With r2SCAN with half a core hole, we obtain for an O atom (neighbours Ga at 1.83 Å (which has 4 O), Zn at 1.98 Å (4 O), In at 2.16 Å (5 O), In at 2.57 Å (5 O); 3.87 Å from the defect) at an O vacancy (charge +2; the missing O was bonded to 3 In and 1 Zn; nearest metals Zn at 1.9 Å, In at 2.3 Å, In at 2.4 Å, In at 2.6 Å and In at 3.4 Å) in amorphous mixed oxide of indium, gallium and zinc in the atomic proportions 3:1:2 (broadening = 1 eV, energy calibrated to expt. ZnO peak) (remark: not checked against measurements; a learned potential made the glass; includes a lasting rearrangement of the glass) a X-ray absorption cross-section σ at O K-edge peak 1 of 4 of 1.06 Mb, a σ$_{peak}$ (O K-edge, 2nd of 4 peaks) of 1.04 Mb, an O K-edge XANES peak cross-section (peak 3 of 4) of 0.77 Mb and a σ$_{peak}$ (O K-edge, peak 4 of 4) of 0.38 Mb.

With r2SCAN on r2SCAN+rVV10 geometries, we obtain for a missing O atom at the (100) 180° domain wall of ferroelectric orthorhombic Hf$_{0.5}$Zr$_{0.5}$O$_2$ (space group Pca2₁) (same sign of tetragonal distortion in both domains, no polar-layer offset, cations layered along [001], defect of charge 0 at fractional coordinates (0.25, 0.75, 0.25) of the paraelectric parent, 3-coordinated oxygen site, wall area 51 Å² per defect, oxygen stays within its cation tetrahedron as the wall moves) (remark: not checked against measurements; depends on the cell's width) a domain-wall motion barrier without the defect, for the same wall area of 0.292 eV.

Calculations on a rhodium substitutional on lanthanum in hexagonal La$_2$O$_3$ in P$\bar{3}$m1 (chemical potentials referenced to the elemental phases) with r2SCAN with HSE06 band edges (remark: not checked against measurements) yield a formation energy with the Fermi level at midgap of 8.22 eV and a favored charge state for the Fermi level at the gap center of -1 e.

With PBEsol on rescaled r2SCAN geometries, we obtain for an extra Cl atom in amorphous Ta2N (in one cell, at the highest saddle of the easiest endless path, with nearby atoms Ta 2.33, Ta 2.45, Ta 2.54, N 2.55, N 2.59, Ta 2.77, Ta 2.79 Å away, without zero-point energy) (remark: not checked against measurements; the glass itself settled at a site, which makes this unsure; a saddle's energy may be too low, if the glass itself settled; a most stable site has a host atom moved to another place, and a lower one may have been missed; an unconverged hop may be higher; for H in metallic glasses such barriers are mostly above the measured ones; a learned potential made the glass) a diffusivity activation energy (E$_a$) of 3.31 eV.